Simulation summary

Sr2Cu2ZrSe5 in C2/m, monoclinic
functional: PBEsol
compression modulus: 54 GPa

ordered AgInSe1.5Te0.5 in C2, monoclinic
functional: PBEsol
compression modulus: 51 GPa

WAg3 in Pmmm, orthorhombic
functional: HSE06
compression modulus: 134 GPa

ZrV3Ru4 in P4/mmm, tetragonal
functional: PBEsol
compression modulus: 236 GPa

Ti2Al3 in P4/m, tetragonal
functional: EAM (force field)
compression modulus: 51 GPa

Ti2Rh4Ni2B in I4/mmm, tetragonal
functional: PBEsol
compression modulus: 242 GPa

Cs2K2Mg4SbP3 in I4mm
functional: PET-OMat-S (machine-learned potential)
compression modulus: 21 GPa

InGa2AsSb2 in I-4m2, tetragonal
functional: PBEsol
compression modulus: 52 GPa